Computed values

| compound | system | method | d(Si-Cl) [angstrom] | d(C-Si) [angstrom] | d(C-H) [angstrom] |
|---|---|---|---|---|---|
| gaseous CH2(SiCl3)2 | name: bis(trichlorosilyl)methane | ωB97X-D3(BJ) | 2.027 | 1.846 | 1.095 |